- L12 AuCu3 [Pm-3m], Co substituting for Cu, 1 in 24: r2SCAN a-axis length 3.738 Å, ⟨d$_{NN}$⟩ (dopant site, 12-fold coordination) 2.645 Å, change in average atomic volume 0.133 %
- Sr-Cu compound SrCu [Pnma], La at the Sr position (La$_\text{Sr}$) (7-fold site), 1-in-16 replacement: r2SCAN a-axis length 16.43 Å, b 4.397 Å, c-axis lattice parameter 6.202 Å, ⟨d$_{NN}$⟩ (dopant site, 7-fold coordination) 3.187 Å, change in average atomic volume -0.939 %